First-principles data

Q: What does PBE give for HfZr2O6 (space group C2) (remark: doubtful)?
A: The volume per atom is 25.4 A^3/atom.

Q: What does revPBE give for Ba$_2$OI$_2$ (space group Cmmm)?
A: The calculated E$_g$^dir is 2.798 eV.

Task: estimate the PW91 result for PtPdNi2Si4 (space group Pm) (+2% biaxial strain in the (010) plane).
Answer: density of states N(E) averaged over approximately E$_F$ ± 0.2 eV 0.360 states/eV per atom, strain energy E$_s$ 5.901 meV per atom and average of the two in-plane principal stresses (tension taken as positive) 2.782 GPa

Q: What does PBE0 give for Ge$_3$Si (space group P6$_3$mc) (+4.5% shear strain between [0001] and [1-100])?
A: The calculated E$_g$^dir is 1.381 eV.

Task: estimate the LDA result for In$_2$B$_4$N$_5$As (space group P3m1) (remark: doubtful: the k-mesh, or the interpolation on it, may be too coarse).
Answer: density of states N(E) averaged over approximately E$_F$ ± 0.4 eV 0.199 states/eV per atom

Task: estimate the GFN1-xTB (tight binding) result for InGa$_4$AlP$_6$ (space group R3) (-1% biaxial strain in the (0001) plane).
Answer: strain energy E$_s$ 2.238 meV per atom and average of the two in-plane principal stresses (tension taken as positive) -1.617 GPa

Task: estimate the PBE result for MgHg3S3Se (space group Pm) (-1% biaxial strain in the (001) plane).
Answer: strain energy E$_s$ 1.223 meV per atom and average of the two in-plane principal stresses (tension taken as positive) -0.705 GPa

Task: estimate the SCAN result for zinc-blende SnGe (+3% biaxial strain in the (001) plane).
Answer: density of states N(E) averaged over approximately E$_F$ ± 0.2 eV 0.056 states/eV per atom, strain energy E$_s$ 13.24 meV per atom and average of the two in-plane principal stresses (tension taken as positive) 2.352 GPa

Q: What does PET-OMat-S (machine-learned potential) give for TiPdSi2 (space group Pmn21)?
A: The volume per atom is 14.5 A^3/atom.

Q: What does RPBE+D3 give for GaSbCl$_3$I$_3$ (space group P3)?
A: The CBM effective mass is 0.83 m_e.

Q: What does HSE06 give for K$_4$ScTaCl$_{12}$ (space group R$\bar{3}$m)?
A: The calculated E$_g$^dir is 2.775 eV.

Q: What does PBE give for MnFeNi$_6$ (space group P4/mmm)?
A: The volume per atom is 11.2 A^3/atom.

Q: What does rev-vdW-DF2 give for SnSi5C4Ge2 (space group P3m1) (+0.5% biaxial strain in the (10-10) plane)?
A: The density of states N(E) averaged over approximately E$_F$ ± 0.4 eV is 0.165 states/eV per atom.

Q: What does PBEsol give for SnSi2Ge3 (space group I-4m2) (remark: doubtful: the gap is so narrow that the bands may be crossed or inverted)?
A: The calculated E$_g$^dir is 0.081 eV.

Task: estimate the optB88-vdW result for Pt$_2$S$_2$SeTe (space group Cm) (-3% uniaxial strain along [100]).
Answer: density of states N(E) averaged over approximately E$_F$ ± 0.2 eV 0.223 states/eV per atom, strain energy E$_s$ 2.989 meV per atom and uniaxial stress σ (positive in tension) -1.456 GPa

Task: estimate the r²SCAN result for Pb$_2$TiRuO$_6$ (space group P4/mmm) (remark: doubtful).
Answer: net spin moment 0.20 μB/atom